Simulation summary

Formula, System, Theory, Remark, "Apparent activation energy along the proposed path, relative to the reactant in the gas phase [eV]"
the reaction MoCl5* → MoCl4* + Cl* on Mo(110) precovered with 10.7 Si per nm², 1.12 nm² cell, rev-vdW-DF2, "this method missed its lab check on clean surfaces' barriers; no saddle, as the path falls straight to the products", -2.56
the reaction Zn(Me-amd)(C2H5)* → Zn(Me-amd)* + C2H5* on Ru(0001), "Me-amd: N,N'-dimethylacetamidinate", RPBE//rev-vdW-DF2, "no saddle, as the path falls straight to the products; a reactant or product has no intact minimum", -0.27
decomposition of adsorbed Rh(acac)3 to adsorbed Rh(acac)2 and adsorbed acetylacetonate on the rhodium (111) surface precovered with 7.6 hydrogen atoms per square nanometer, "1.57 nm² cell, acac: acetylacetonate", RPBE//rev-vdW-DF2, "any barrier to entering the layer is left out; no saddle, and the path may rise further", 3.11